Simulation summary

Formula & Space group & System & Theory & Q$_{Bader}$(Ba), q = +1 [e] & Q$_{Bader}$(Ba), q = -1 [e] \\
\hline
Dy2O3 & Ia-3 & Ba on Dy's site, on the 8a site with 6 O neighbours at a mean 2.28 Å & DFT (r2SCAN) & 1.53 & 1.51 \\